DFT results

HISS predicts that an Ag atom occupying a Hf lattice site (Ag_Hf) in hafnium zirconate [Pc] (M_tot = 1 μ_B at q = -2, M_tot = 0 μ_B at q = -3) (remark: the host also self-traps holes; such values missed their lab check) has a vertical photoluminescence energy for hole capture at charge -3 of 2.16 eV and an optical ionization energy (vertical) for hole detrapping from charge -2 of 4.57 eV.
HSE06 gives a substitutional Au atom paired with an interstitial vanadium atom in diamond cubic elemental silicon (charge +2, spin 1, about C2v symmetry, nucleus: Si with 4 Si at 2.35 to 2.41 Å and 1 V at 2.75 Å, 2.75 Å from the atom with the most spin) (remark: the isotropic part lacks core polarization) a ²⁹Si a_iso of 0.30 MHz and a silicon-29 dipolar hyperfine coupling constant (A∥ − A_iso)/2 of -4.58 MHz.
harmonic transition-state theory on r2SCAN+rVV10//rev-vdW-DF2 gives the reaction Ru(EtCp)(dmpd)* → Ru(EtCp)* + dmpd* on Ru(10-15) precovered with 1.2 (EtCp) per nm² (1.69 nm² cell, dmpd: 2,4-dimethylpentadienyl) (remark: the same calculation in rev-vdW-DF2 missed its lab check on clean surfaces' barriers; may be too fast, as any rise to the separated fragments isn't counted) a decadic logarithm of the forward rate coefficient in s⁻¹ at 200 °C of 11.3, a decadic logarithm of the forward rate coefficient in s⁻¹ at 300 °C of 11.5, a decadic logarithm of the forward rate coefficient in s⁻¹ at 400 °C of 11.7 and a common logarithm of the reaction probability per surface collision from the gas phase at 300 °C, layer blocking not included of 0.0.
r2SCAN predicts that one impact of a neutral 50 eV Ar atom on bare Si0.5Ge0.5(100), with buckled dimers (p(2×2)) (incident along the normal, aimed at a point 0.1 Å from the middle of the widest gap between the top atoms, on a line that passes 0.51 Å from Ge 2.9 Å below the top and 1.52 Å from Ge 4.3 Å below the top, slab at 0 K, at the moment of the greatest force on the projectile) (remark: not checked against measurements; one trajectory, not a mean) has a potential energy U, with U = 0 for the slab at rest and the projectile infinitely far away of 28.94 eV.
PBEsol predicts that the band of the Hf-N stretch of N bonded to two C and Hf (mixed with the N-C stretch of CH3 bonded to N; the lower in wavenumber of 2 such; one mode per cell) at the reacting site before the step O-H* + (O)2Hf(NEtMe)2* → (O)3Hf(NEtMe)* + HNEtMe (earlier: Hf(NEtMe)4 binds at O-H and loses NEtMe as HNEtMe, then the grafted group loses NEtMe as HNEtMe to another O-H) on a-SiO2 (4.1 OH/nm²) (simulation cell of 1.5 nm²) (remark: one small patch, and a learned potential made the glass) has a mean bond distance of the stretching bonds of 2.020 Å.
r2SCAN gives an O atom (bonded to 1 In and 2 Ga; 2.44 Å from the defect) at interstitial H (charge -1; as H on metal; nearest metals Ga at 1.7 Å, Ga at 1.8 Å, Ga at 2.7 Å, Ga at 3.2 Å and Ga at 3.2 Å) in amorphous In-Ga oxide (In:Ga = 1:5) (remark: such values missed their lab check; a learned potential made the glass; usually not the lowest form at this charge) a ¹⁷O quadrupolar coupling constant C_Q of 5.61 MHz and a quadrupole asymmetry parameter η of 0.32.
PBEsol predicts that a single Al atom adsorbed on the W(110) surface at a biaxial tensile strain of 1.5% (remark: the same calculation in r2SCAN+rVV10 missed its lab check on metal adatoms) has an energy of adsorption from the free atom (negative for stable adsorption) of -4.402 eV.
RPBE predicts that Pt diffusion along the coincidence interface of Ir(111) with Ti-terminated TiN(111) (matched at 16:13 surface cells, rotated by 13.9°, TiN strained by 0.8% and 0.8%) (remark: the same calculation in r2SCAN missed its lab check; an idealized interface; metastable, as the host can rebuild around the defect) has an energy of the Pt_Ir–V_Ir pair relative to the most stable Pt state there of 1.12 eV.
r2SCAN ΔSCF on r2SCAN+rVV10 geometries predicts that a Si atom (bonded to 3 Cl, and to N of the surface) of intact adsorbed Si2Cl6 on bare cubic TaN(100), distorted (coverage 0.65 per nm²) (remark: its lab check passed, but had no case like this; the thin slab distorts; the surface is metastable, as it has a lower form; partly dissociated, with a bond stretched by over 18%; the slab is probably too thin, so it may be 0.4 eV off) has a Si 2p3/2 binding energy (referenced to the Fermi level, calibrated to one measured line) of 100.93 eV.
r2SCAN on HSE06 geometries predicts that In on Hf's site next to La on Hf's site in monoclinic HfO2 [P21/c] (charge -1, spin 1/2, about C1 symmetry, nucleus: Hf with 7 O at 2.03 to 2.31 Å, 2.16 Å from the atom with the most spin) (remark: this charge is never the stable one) has a local spin population from Voronoi analysis of 0.001 electrons.
r2SCAN gives the Ca–Ti complex (Ca_Ga–Ti_Ga) in monoclinic gallia (0 charge state, on the gallium site with 6 oxygen neighbors between 1.94 and 2.07 Å) (remark: such values missed their lab check) an initial-state chemical shift of the oxygen 1s binding energy for one atom 1.3 Å from the centre of the defect, referenced to the perfect lattice of 0.32 eV, an initial-state chemical shift of the oxygen 1s binding energy for one atom 1.5 Å from the centre of the defect, referenced to the perfect lattice of -0.15 eV, an initial-state chemical shift of the oxygen 1s binding energy for one atom 2.5 Å from the centre of the defect, referenced to the perfect lattice of 0.43 eV, an initial-state O 1s core-level binding-energy shift relative to the perfect crystal (single atom 2.6 Å from the defect center, lower value of the 2 inequivalent sites at that distance) of -0.85 eV, an initial-state chemical shift of the oxygen 1s binding energy, referenced to the perfect lattice, for the atom with the higher value of 2 distinct kinds lying 2.6 Å from the centre of the defect of 0.08 eV and an initial-state chemical shift of the oxygen 1s binding energy for one atom 2.7 Å from the centre of the defect, referenced to the perfect lattice of -0.52 eV.
r2SCAN ΔSCF on r2SCAN+rVV10 geometries gives an F atom (bonded to 3 La of the surface; F-surface La 2.36 to 2.98 Å) of reacted XeF2 (split into Xe (on La) and 2 × F (on La)) on bare hexagonal La2O3(0001) (coverage 0.83 per nm²) (remark: its lab check passed, but had no case like this; other products may be lower; a little less sure, as it converged slowly) a F 1s BE (vs. E_vac of the adsorbate-free surface, one-point calibration to experiment) of 688.20 eV.
HISS + transition-state theory with r2SCAN prefactors predicts that H_i defect in amorphous In-Ga-Zn oxide, cation ratio In:Ga:Zn = 4:1:1 (structure 7, 174 atoms per cell) (remark: a learned potential made the glass; the activation energy is too high, to judge by measurements; corrected for the glass's own relaxation) has a log10 of the diffusion prefactor in cm²/s (charge +1, 100 to 400 °C) of -1.2.
r2SCAN+rVV10 on rescaled r2SCAN geometries gives the bound Cl–vacancy pair, with the vacancy on the C site, in vanadium aluminium carbide [P63/mmc] (Cl coordinated by 6 V, vacancy formation energy included, Cl referenced to Cl2 gas and removed C to elemental C) (remark: not checked against measurements) an energy of solution ΔE_sol (ZPE not included) of 3.63 eV and an E_sol incl. r2SCAN ZPE of 3.69 eV.
r2SCAN+rVV10 predicts that HfCp(NMe2)3 adsorbed on bare TiN(111), ending in Ti (coverage 0.68 per nm², intact) (remark: partly dissociated, with a bond stretched by over 18%; may include a change of the slab's magnetic state; the slab's magnetism is unchecked; the slab's magnetism is probably much exaggerated; at best metastable, as a reacted form is lower in r2SCAN+rVV10) has a surface deformation energy of 0.36 eV, an E(adsorbate in adsorbed geometry) − E(relaxed free adsorbate) of 7.68 eV, an adsorbate-surface interaction energy relative to the deformed fragments of -13.02 eV and a nonlocal dispersion contribution to the adsorption energy of -1.30 eV.
rev-vdW-DF2 gives hydrogen transfer from cyclo[C(CH3)(NCH3)N(CH3)SiH2]* to the Ni/Si-terminated NiSi(010) surface (axes b < a < c), giving cyclo[C(CH3)(NCH3)N(CH3)SiH]* + H* (remark: this method missed its lab check; a bond is so stretched that an adsorbate may be little more than its pieces; no saddle, as the path falls straight to the products) an energy of the highest point on the proposed path relative to the adsorbed reactant of 0.02 eV.